Computed values

SnO2(100) (P4_2/mnm) contacted by CuS2(110) (Pa-3)
functional: r2SCAN+rVV10 with HSE06 band edges
remark: this method failed a lab check: a barrier's change between two metals on one substrate
Schottky barrier Φn: -0.13 eV
Schottky barrier Φp: 2.98 eV

ZrO2(100) (Pca2_1)/BaSnF6(10-10) (R-3) interface
functional: r2SCAN+rVV10
work per unit area to separate the interface into two free surfaces: 1.19 J m⁻²
shortest interatomic distance across the interface: 2.04 Å
interface dipole potential: 0.60 eV

WSe2(0001) (P6_3/mmc)/CdS(0001)A (P6_3mc) interface
functional: r2SCAN+rVV10
work per unit area to separate the interface into two free surfaces: 0.22 J m⁻²
shortest interatomic distance across the interface: 3.19 Å
interface dipole potential: 0.03 eV

Cu2ZnGeSe4(103) (I-42m) contacted by NdB6(111) (Pm-3m)
functional: r2SCAN+rVV10 with HSE06 band edges
remark: this method failed a lab check: a barrier's change between two metals on one substrate; 4f levels left out
Schottky barrier Φn: 0.10 eV
Schottky barrier Φp: 0.70 eV

Ag3Sb on a c-BN(001) substrate
functional: r2SCAN with HSE06 band edges
remark: this method failed its lab check
Schottky barrier Φn: 3.33 eV
Schottky barrier Φp: 2.45 eV

AlInAs2(001) (P-4m2) [zincblende (100)]/Ba3In2O6(001) (I4/mmm) stack
functional: r2SCAN+rVV10 with HSE06 band edges
valence band step from Ba3In2O6 to AlInAs2: 1.99 eV
conduction band step from Ba3In2O6 to AlInAs2: 1.27 eV

RhSi on Si(001), with segregated Te
functional: r2SCAN with HSE06 band edges
remark: this method failed its lab check
Schottky barrier Φn: 0.55 eV
Schottky barrier Φp: 0.57 eV

Sb in place of Si at the interface of MoSi2(110) on Si(111), 1.95×10¹⁴ per cm²
functional: HSE06
remark: the contact is strongly strained; an idealized interface; the same calculation in r2SCAN failed its lab check
impurity energy at the interface relative to the Si interior: -0.93 eV
E(solute at interface) − E(solute in bulk MoSi2): -2.40 eV
transfer energy from bulk Si to bulk MoSi2: 1.46 eV